According to r2SCAN+rVV10, Bi2Te3 in C2/m has an effective mass of holes at 19° to the a-axis of 0.73 m₀ and a hole effective mass perpendicular to that direction of 0.31 m₀. At the r2SCAN level, PrCdGa in P6̄2m shows a mean atomic volume of 24.1 A^3/atom. According to r2SCAN, SrCuP2O7 in P21/c has a m*_DOS (electrons) of 21 m₀, an effective density of states for electrons at T = 300 K of 2.5e+21 cm⁻³, a CB1–CB2 separation within the CBM spin channel of 0.04 eV, a hole mass of 6.0 m₀, a hole density-of-states effective mass of 7.6 m₀ and an effective density of states for holes at T = 300 K of 5.3e+20 cm⁻³. According to r2SCAN+rVV10, C₃₈H₁₈O₁₂S₂ in P1̄ has a m*_DOS (electrons) of 4.9 m₀, an effective density of states for electrons at T = 300 K of 2.7e+20 cm⁻³, an energy separation between the two lowest conduction bands of 0.09 eV, a hole mass of 15 m₀, a hole density-of-states effective mass of 11 m₀ and an effective density of states for holes at T = 300 K of 8.7e+20 cm⁻³. According to r2SCAN, Sr₂Ag₁₂In₅ in R3̄m has a 4d orbital population per Ag atom (occupied states) of 9.8, an occupied Ag 4d band centre relative to E_F of -4.94 eV, a 5s orbital population per In atom (occupied states) of 1.2, an occupied In 5s band centre relative to E_F of -5.95 eV, a 5p orbital population per In atom (occupied states) of 2.6 and an occupied In 5p band centre relative to E_F of -3.13 eV. At the r2SCAN+U level, BiCrNbO₆ in Cmm2 shows an electron effective mass m* of 0.91 m₀. According to r2SCAN+rVV10, Y₆RuBi₂ in P6̄2m has a magnetization of 0.13 T and a spin polarisation at the Fermi level of 24 %. According to r2SCAN, LiHfAl₆ in P4/mmm has a density of states at the Fermi level of 0.33 per eV per atom. According to r2SCAN, W₅Cr in Cmmm has a real permittivity ε′ at 633 nm of 3.2 and an imaginary part of the dielectric constant at a wavelength of 633 nm of 24. At the r2SCAN level, MgMoSn₄ in I4/mcm shows a resistivity–mean free path product along the worst axis of 26.0 ×10⁻¹⁶ Ω m². At the r2SCAN level, LaAg₂Sn₂ in C2/m shows an interband part of Im ε(ω) at a photon energy of 0.5 eV of 39, an interband part of Im ε(ω) at a photon energy of 0.75 eV of 28, an interband part of Im ε(ω) at a photon energy of 1 eV of 26, an interband part of Im ε(ω) at a photon energy of 1.25 eV of 27, an interband part of Im ε(ω) at a photon energy of 1.5 eV of 26 and an interband part of Im ε(ω) at a photon energy of 2 eV of 21. At the r2SCAN level, Gd₂(C₂O₄)(HPO₃)₂·4H₂O in P1̄ shows a principal component of the electric field gradient at the phosphorus site of 2.41 ×10²¹ V/m² and an asymmetry parameter of the electric field gradient at P of 0.84. According to r2SCAN, Li₃La₂AlSn₄ in P4̄m2 has a shortest Li–Sn bond length of 2.59 Å, a shortest Al–Sn bond length of 2.79 Å and a shortest Li–La bond length of 3.43 Å. According to r2SCAN, Ca2GaGe in Amm2 has a 4s orbital population per Ga atom (occupied states) of 1.4, an occupied Ga 4s band centre relative to E_F of -5.95 eV, a 4p orbital population per Ga atom (occupied states) of 2.8, an occupied Ga 4p band centre relative to E_F of -1.82 eV, a 4s orbital population per Ge atom (occupied states) of 1.5 and an occupied Ge 4s band centre relative to E_F of -8.09 eV. At the r2SCAN level, Sc6Co2Ag in Immm shows a partial DOS of Sc 3d states at E_F per eV and Sc atom of 1.06, a partial DOS of Co 3d states at E_F per eV and Co atom of 0.59 and a partial DOS of Ag 4d states at E_F per eV and Ag atom of 0.067. At the r2SCAN level, Li₃Ni₄Ge₄ in I4̄3m shows a volume-normalized absorption cross section of a small nanosphere in water (400–700 nm) of 17 μm²/μm³ and a volume-normalized absorption cross section of a small nanosphere in water (700–1350 nm) of 8.0 μm²/μm³.